Crystal; Symmetry; observed; Method; Result
Cl6CrK2Mg; I4/mmm; -; r2SCAN+U+rVV10; volume 24.4 Å³/atom
ilmenite-type sodium manganese trichloride; -; density 2.62 g/cm³ (ilmenite type, 293 K, immersion in toluene); r2SCAN+U+rVV10; "crystal density 2.67 g/cc; E_hull (compound itself excluded from the hull) 4 meV atom⁻¹"
AgF16HgMo2; P-1; -; r2SCAN+U; calculated E_gap 0.93 eV
BiTlY2Zn; R3m; -; r²SCAN; volume 26.9 Å³/atom
F3Mn2NiO9P3; P63mc; -; r2SCAN+rVV10; formation energy from the elements -2.37 eV/atom
CuIn2O6Ti; Pmma; -; r2SCAN+U; volume 11.8 Å³/atom
MnOPb8; Pmmn; -; r²SCAN; volume 27.8 Å³/atom
Be5Zr; P6/mmm; -; r²SCAN; volume 10.4 Å³/atom
MnFe3Co4; Im-3m; -; PBE; "crystal density 8.20 g/cc; E_hull (compound itself excluded from the hull) -10 meV atom⁻¹; atomization energy per atom 4.90 eV/atom; total DOS at the Fermi energy 0.39 per eV per atom"
Cu2(PO4)F; Fddd; -; r2SCANh; calculated E_gap 2.64 eV
ordered W0.5Mo0.5F3; P4/mmm; -; r2SCANh; "calculated smallest direct band-gap energy E_g,dir 2.89 eV; crystal density 4.80 g/cc"
H5NaO6Te; P1; -; r2SCAN+rVV10; "crystal density 3.65 g/cc; E_hull (compound itself excluded from the hull) 6 meV atom⁻¹; atomization energy per atom 3.72 eV/atom"